Calculated properties

Ir2 Nb1 Rh1 [P4/mmm, No. 123], neutral C interstitial defect, 32-atom cell, from the pure elements | r²SCAN | formation energy 1.56 eV